Simulation summary

trigonal barium silicide (P-3m1, no. 164), lattice parameters set to CaSi₂ values | DFT (PBEsol) | mean distance to the nearest neighbour 2.563 Å | mean distance from the Ba site to its 6 nearest neighbours 3.122 Å
tetragonal Cd₂Hg₂ZnS₅ (I-4m2, no. 119), -1.5% biaxial strain in (001), no Poisson relaxation | hybrid DFT (HSE06) | mean distance to the nearest neighbour 2.472 Å | shortest distance from S to its first shell of neighbours 2.361 Å | longest distance from S to its first shell of neighbours 2.532 Å
rhombohedral Ag₂HfI₆ (R-3, no. 148), lattice parameters set to Na₂HfI₆ values | r²SCAN+D3(BJ) | mean distance to the nearest neighbour 2.916 Å | mean distance from the Ag site to its 6 nearest neighbours 3.101 Å
cubic TiCu₂Al (F-43m, no. 216), lattice parameters set to TiCu₂Ga values | DFT (r2SCAN) | mean distance to the nearest neighbour 2.589 Å | mean distance from the Al site to its 8 nearest neighbours 2.589 Å
trigonal HfVPtS₆ (P3m1, no. 156), lattice parameters set to HfNbPtS₆ values | r²SCAN+rVV10 | mean distance to the nearest neighbour 2.442 Å | mean distance from the V site to its 6 nearest neighbours 2.423 Å
rhombohedral LaInTe₂ (R3m, no. 160), uniaxial [11-20] strain of +2%, laterally clamped | DFT (r2SCAN) | mean distance to the nearest neighbour 3.281 Å | shortest distance from Te to its first shell of neighbours 3.218 Å | longest distance from Te to its first shell of neighbours 3.658 Å
tetragonal Zr₂Al (I4/mcm, no. 140), uniaxial [100] strain of +4.5%, laterally clamped | DFT (r2SCAN) | mean distance to the nearest neighbour 2.882 Å | shortest distance from Al to its first shell of neighbours 2.703 Å | longest distance from Al to its first shell of neighbours 2.986 Å
scrutinyite (plumbic oxide), under +1.2% shear between [001] and [100] | DFT (r2SCAN) | mean distance to the nearest neighbour 2.137 Å | shortest distance from O to its first shell of neighbours 2.133 Å | longest distance from O to its first shell of neighbours 2.242 Å